Compound & Symmetry & Case & lab value & Method & Result \\
\hline
Mg$_{3}$PN & R-3c & - & - & HSE06 hybrid DFT & calculated E$_{g}$^dir 2.39 eV \\
CrMnF$_{6}$ & P-1 & - & - & r2SCAN+U & mass per unit volume 3.86 g/cc; energy relative to competing phases 24 meV atom⁻¹ \\
BaPd3Ga2 & Imma & - & - & r2SCAN meta-GGA & mean atomic volume 19.2 Å³ per atom \\
CdPbOCl$_{2}$ & C2/m & element: Pb & - & PBEsol, harmonic & lowest Γ-point optical phonon frequency (PBEsol, negative if imaginary) 41 cm⁻¹; PBEsol wavenumber of the highest mode at q = 0 with no LO-TO correction 467 cm⁻¹; lowest cell-doubling zone-boundary phonon frequency from PBEsol (imaginary frequencies given as negative) 19 cm⁻¹; most negative imaginary-mode wavenumber calculated with the PBEsol functional (0 if none) 0 cm⁻¹; upper edge of the PBEsol phonon spectrum 498 cm⁻¹; average phonon wavenumber in GGA-PBEsol 166 cm⁻¹ \\
GaNaS$_{2}$ & I-42d & - & - & r2SCAN+rVV10 & mean atomic volume 22.3 Å³ per atom \\
Ti3Ir & Cccm & no spin & - & GGA-PBE & mass per unit volume 8.83 g/cc; cohesive energy (E$_{coh}$) 6.37 eV/atom; Fermi-level density of states 1.37 per eV per atom \\
BaN$_{2}$H$_{4}$ & I4$_{1}$/amd & - & BaN2H4 (Cc): formation enthalpy = -78.5 kcal/mol, or -0.486 eV/atom (298 K) & r2SCAN meta-GGA & heat of formation -0.60 eV/atom \\
Bi$_{2}$Cd$_{2}$Ba & Pnma & - & - & r2SCAN meta-GGA & calculated band gap E$_{g}$ 0.00 eV \\
NaBC$_{2}$O$_{6}$ & C222$_{1}$ & - & - & r2SCAN meta-GGA & mean atomic volume 11.6 Å³ per atom \\
Ra$_{2}$NaIO$_{6}$ & Fm-3m & - & - & HSE06 hybrid DFT & heat of formation -1.75 eV/atom \\
SbSBr$_{3}$Cl$_{6}$ & R-3m & - & - & r2SCAN+D4 & heat of formation -0.52 eV/atom \\
tetragonal Na3SbS4 & P-421c & - & - & r2SCAN meta-GGA & net spin moment 0.00 μB per atom \\
CuCl2 & Pnnm & - & - & r2SCAN+D4 & net spin moment 0.00 μB per atom \\
BaMnSbAs & Imm2 & - & - & r2SCAN+rVV10 & heat of formation -0.95 eV/atom \\
NaMn₂AsO₆ & R3 & - & - & r2SCAN meta-GGA & maximum local moment m$_{max}$ 4.06 Bohr magnetons; saturation magnetization 0.22 T; energy gain of the FM state over the most stable alternative spin configuration -43 meV per magnetic atom \\
ZnCuPd$_{4}$Ni$_{2}$ & P4/mmm & - & - & r2SCAN meta-GGA & mean atomic volume 13.3 Å³ per atom \\
AgRbCl$_{3}$ & I4/mmm & - & - & r2SCAN+rVV10 & net spin moment 0.00 μB per atom \\
Gd2MgMnO6 & R-3 & - & - & r2SCAN+U+rVV10 & maximum local moment m$_{max}$ 6.86 Bohr magnetons; saturation magnetization 0.00 T; energy gain of the FM state over the most stable alternative spin configuration -3 meV per magnetic atom \\
CuNaKAs & Pmma & - & - & HSE06 hybrid DFT & calculated E$_{g}$^dir 1.20 eV \\
Cs3Mg2HgBi3 & Pmmn & - & - & r2SCAN+rVV10 & heat of formation -0.54 eV/atom \\
ThNaKF$_{6}$ & P3 & - & - & r2SCAN meta-GGA & heat of formation -3.85 eV/atom \\
ZnGeI$_{4}$ & Pm & - & - & HSE06 hybrid DFT & calculated band gap E$_{g}$ 3.02 eV \\
Ni$_{3}$MnN & Pm-3m & - & - & GGA-PBE & mass per unit volume 7.49 g/cc; energy relative to competing phases 126 meV atom⁻¹; cohesive energy (E$_{coh}$) 4.68 eV/atom; Fermi-level density of states 0.84 per eV per atom \\
Mn$_{3}$Se$_{4}$ & C2/m & - & - & r2SCAN meta-GGA & mass per unit volume 5.39 g/cc; energy relative to competing phases 22 meV atom⁻¹; cohesive energy (E$_{coh}$) 3.63 eV/atom; Fermi-level density of states 0.30 per eV per atom \\